First-principles data

With r2SCAN, we obtain for Co3PdNi8 (C2/m) a crystal density of 9.474 g/cm3, a mean NN distance of 2.460 Å, a lattice parameter a of 7.059 Å, a unit-cell edge length b of 7.036 Å, a c-axis lattice parameter of 5.598 Å and a conventional-cell β of 108.4 degrees.
Calculations on LiLaTe2 (P3m1) with PBEsol (remark: without LO-TO splitting) yield a highest-frequency Γ mode without LO–TO splitting of 317 cm⁻¹.
With rVV10, we obtain for trigonal F1 Ru1 S1 (P3m1) a N(E) within ~0.2 eV of E<sub>F</sub> of 0.832 states/eV per atom, a mean Fermi speed of 1.416 10⁵ m/s, a spin polarisation of the electronic states near the Fermi level of -37.86 %, a shear modulus (VRH average) of 25.09 GPa, an aggregate Young's modulus Y (VRH) of 65.64 GPa and an elastic stiffness c11 of 158.3 GPa.
Calculations on orthorhombic Ba1 Ca1 Ga4 O8 (Imm2) (at 15 GPa) with r2SCAN+D3(BJ)-ATM yield a calculated energy band gap of 4.12 eV.
Calculations on CsSbO2 (C2/c) with r2SCAN yield a volume per atom of 24.1 Å³ per atom.
With MS2, we obtain for cubic Ga1 Li3 (Fm-3m) (-1.2% biaxial strain in the (110) plane) a volume per atom of 15.4 Å³ per atom.
Calculations on hexagonal In1 N2 Ti4 Zn1 (P-6m2) (-3% uniaxial strain along [1-100]) with PET-MAD-S 1.6 (machine-learned potential) yield a volume per atom of 13.4 Å³ per atom.
With PBEsol+D3(BJ), we obtain for CsRbTlInTe2 (Pm) an electron effective mass m* of 0.82 m_0.
With PBEsol, we obtain for GaAl3As2PSb (Cm) a volume per atom of 23.6 Å³ per atom.
Calculations on tetragonal Pd1 Ru1 Zr4 (P4/mmm) with SevenNet-0 (machine-learned potential) yield an elastic stiffness c44 of 8.24 GPa, a Voigt-Reuss-Hill Poisson ratio ν<sub>VRH</sub> of 0.445, a longitudinal sound velocity v<sub>l</sub> (polycrystalline) of 4.223 km s⁻¹, an aggregate shear-wave velocity V<sub>S</sub> of 1.326 km s⁻¹ and a θ<sub>D</sub>^el of 166.0 K.
Calculations on Rb2PdSe2 (Immm) with r2SCAN yield a lattice parameter a of 3.807 Å, a unit-cell edge length b of 7.664 Å, a c-axis lattice parameter of 10.15 Å, a crystal density of 4.883 g/cm3, a mean NN distance of 2.904 Å and an average nearest-neighbor distance around Se (CN = 2) of 2.506 Å.
Calculations on monoclinic Cs1 Ga1 Se2 (C2/c) with PET-OMAD-S (machine-learned potential) yield a shear modulus (VRH average) of 7.53 GPa, an aggregate Young's modulus Y (VRH) of 19.00 GPa, a Voigt-Reuss-Hill Poisson ratio ν<sub>VRH</sub> of 0.262, a longitudinal sound velocity v<sub>l</sub> (polycrystalline) of 2.275 km s⁻¹, an aggregate shear-wave velocity V<sub>S</sub> of 1.292 km s⁻¹ and a θ<sub>D</sub>^el of 133.1 K.
With PET-OMAD-S (machine-learned potential), we obtain for Sn5Ge4C3 (P3m1) (remark: without LO-TO splitting) a highest-frequency Γ mode without LO–TO splitting of 650 cm⁻¹.
Calculations on monoclinic Ag1 Au10 Zn1 (C2/m) with PET-MAD-S 1.6 (machine-learned potential) yield a shear modulus (VRH average) of 19.42 GPa, an aggregate Young's modulus Y (VRH) of 55.11 GPa, a highest Γ-point phonon frequency of the simulation cell of 148.4 cm⁻¹, an Au<sub>5</sub>Ag–Au<sub>5</sub>Zn mixing energy (Cmmm endmembers as reference) of 0.925 meV atom⁻¹, a Voigt-Reuss-Hill Poisson ratio ν<sub>VRH</sub> of 0.419 and a longitudinal sound velocity v<sub>l</sub> (polycrystalline) of 2.863 km s⁻¹.
With AM05, we obtain for orthorhombic Cd5 Mg1 Te6 (C222) (+3% shear strain between [010] and [001]) an energy relative to the unstrained structure of 1.739 meV atom⁻¹ and a shear stress component of 0.544 GPa.
Calculations on Cd4ZnSeTe4 (I-4m2) (-0.75% biaxial strain in the (001) plane) with HSE06 (remark: without LO-TO splitting) yield a highest-frequency Γ mode without LO–TO splitting of 186 cm⁻¹.